crystal	symmetry	case	method	remark	⁵⁷Fe Fermi contact coupling [MHz]	⁵⁷Fe dipolar hyperfine parameter A_dip (A∥ = A_iso + 2A_dip) [MHz]
3C-SiC	F-43m	Fe on Si's site, 3C polytype, charge 0, spin 2, about C3v symmetry, nucleus: Fe with 4 C at 1.97 to 1.99 Å, part of the defect and with the most spin	DD-PBE0 on HSE06 geometries	transition-metal guests' couplings missed their lab check; may be spin-contaminated; the orbital term is left out, and may be large	-8.98	-2.57
GaN (gallium nitride)	-	P(N)-Fe(Ga) pair, charge -1, spin 2, about Cs symmetry, nucleus: Fe with 3 N at 1.99 to 2.07 Å and 1 P at 2.25 Å, part of the defect and with the most spin	r²SCAN on HSE06 geometries	transition-metal guests' couplings missed their lab check; the orbital term is left out, and may be large	-8.09	4.94
HfSiO4	I41/amd	Fe on Hf's site, charge +1, spin 7/2, about C1 symmetry, nucleus: Fe with 6 O at 1.98 to 2.18 Å, part of the defect and with the most spin	PBEsol on HSE06 geometries	transition-metal guests' couplings missed their lab check; not a gapped ground state in this method; the orbital term is left out, and may be large	-13.1	0.05